- amorphous SiO2 with 1.4 free OH groups per nm², one impact of a neutral 35 eV Ar atom, incident along the normal, aimed at a point 0.1 Å from the highest Si atom, on a line that passes 1.28 Å from O at the top and 1.96 Å from H 0.1 Å above the top, slab at 0 K: r2SCAN molecular dynamics (remark: not checked against measurements; a longer run might end differently; one trajectory, not a mean; a learned potential made the glass) number of the slab's bonds left broken (between the atoms that remain, after relaxing) 1, number of new bonds in the slab (between the atoms that remain, after relaxing) 2
- bare Mo(110) surface, one impact of a neutral 25 eV H atom, θi = 0° from the normal, aim point 0.1 Å off the topmost Mo, impact parameter b = 0.10 Å (top Mo) and 1.47 Å (Mo, 2.1 Å deep), T_slab = 0 K: r2SCAN molecular dynamics (remark: not checked against measurements; one trajectory, not a mean; leaves out the loss to the electrons, which may be larger) number of the slab's bonds left broken 0.00
- bare Pt(111) surface, one impact of a neutral 6.8 eV Xe atom, projectile launched 45° from the normal, aimed to miss one top-layer platinum atom by 1.59 Å and another by 1.69 Å, 0 K substrate: r2SCAN molecular dynamics (remark: not checked against measurements; one trajectory, not a mean) number of the slab's bonds left broken 0.00
- Si3N4 (amorphous, rearranged, with NH2 and NH), one impact of a neutral 15 eV Ar atom, incident along the normal, aimed at a point 0.1 Å from the middle of the widest gap between the top atoms, on a line that passes 1.87 Å from H 2.1 Å below the top and 0.54 Å from N 3.1 Å below the top, slab at 0 K: PBEsol molecular dynamics (remark: not checked against measurements; one trajectory, not a mean; a learned potential made the glass) number of the slab's bonds left broken 0.00
- bare Ru(0001) surface, one impact of a neutral 15 eV Ar atom, θi = 0° from the normal, aim point 0.1 Å off the topmost Ru, impact parameter b = 0.10 Å (top Ru) and 1.48 Å (Ru, 2.0 Å deep), T_slab = 0 K: r2SCAN molecular dynamics (remark: not checked against measurements; one trajectory, not a mean) number of the slab's bonds left broken 0.00
- fluorinated m-HfO2(-111) slab with F coverage of 18.3 nm⁻², one impact of a neutral 35 eV Ar atom, incident along the normal, on a line that passes 1.14 Å from F 1.0 Å above the top and 1.30 Å from Hf 0.5 Å below the top, slab at 0 K: r2SCAN molecular dynamics (remark: not checked against measurements; one trajectory, not a mean) number of the slab's bonds left broken 0.00
- bare Cu(111) surface, one impact of a neutral 15 eV Ar atom, incident along the normal, aimed at a point 0.1 Å from the middle of the widest gap between the top atoms, on a line that passes 1.36 Å from Cu at the top and 1.47 Å from Cu at the top, slab at 0 K: r2SCAN molecular dynamics (remark: not checked against measurements; one trajectory, not a mean) number of the slab's bonds left broken 0.00
- F-passivated 2×1 Si(100) surface with each dimer atom capped by a single F, one impact of a neutral 5 eV H atom, incident along the normal, on a line that passes 1.31 Å from Si 2.5 Å below the top and 0.63 Å from Si 3.9 Å below the top, slab at 0 K: r2SCAN molecular dynamics (remark: not checked against measurements; one trajectory, not a mean) number of the slab's bonds left broken 0.00
- (0001) plane of graphite, one impact of a neutral 30 eV Ar atom, incident along the normal, aimed at a point 0.1 Å from the middle of the widest gap between the top atoms, on a line that passes 1.32 Å from C at the top and 1.36 Å from C at the top, slab at 0 K: PBEsol molecular dynamics (remark: not checked against measurements; one trajectory, not a mean) number of the slab's bonds left broken 0.00
- bare W(110) surface, one impact of a neutral 15 eV Ar atom, incident along the normal, on a line that passes 0.87 Å from W at the top and 0.84 Å from W 2.1 Å below the top, slab at 0 K: r2SCAN molecular dynamics (remark: not checked against measurements; one trajectory, not a mean) number of the slab's bonds left broken 0.00
- monolayer MoS2, one impact of a neutral 15 eV Ar atom, incident along the normal, on a line that passes 1.44 Å from S at the top and 1.89 Å from S at the top, slab at 0 K: RPBE molecular dynamics (remark: not checked against measurements; one trajectory, not a mean) number of the slab's bonds left broken 0.00